DFT results

According to HSE06 hybrid DFT, MoAl [P4/nmm] has a density of states within about 0.2 eV of the Fermi level of 0.356 states/eV per atom and a mean Fermi velocity of 5.931 10⁵ m/s.